Hg2SbF5 (space group P1) by DFT-r2SCAN => r²SCAN energy gap without spin-orbit interaction 2.51 eV
AcGaTiO5 (space group C2/c) by DFT-r2SCAN => r²SCAN energy gap without spin-orbit interaction 3.29 eV
PdTiSe2 (space group C2/m) by DFT-r2SCAN => r²SCAN energy gap without spin-orbit interaction 0.60 eV
MgSnTeO6 (space group P-31c) by DFT-r2SCAN => r²SCAN energy gap without spin-orbit interaction 2.96 eV
Zn4P6N12Se (space group I-43m) by DFT-r2SCAN => r²SCAN energy gap without spin-orbit interaction 4.83 eV
Cs2PbBr6 (space group Fm-3m) by DFT-r2SCAN => r²SCAN energy gap without spin-orbit interaction 0.49 eV
C12H10ClF3O3 (space group P-1) by DFT-r2SCAN => r²SCAN energy gap without spin-orbit interaction 3.07 eV
Cs3Y3ZrS8 (space group R-3m) by DFT-r2SCAN => r²SCAN energy gap without spin-orbit interaction 2.14 eV